Calculated properties

Within optB86b-vdW, CdPb2F6 [P-62m] is found to have a density ρ of 8.32 g/cm3 and a ΔE vs. competing phases of 16 meV per atom.